Crystal	Functional	Nearest-neighbour Mn–O distance [Å]	Nearest-neighbour Sc–O distance [Å]
pyrochlore Mn2Sc2O7	r2SCAN+U	1.88	2.08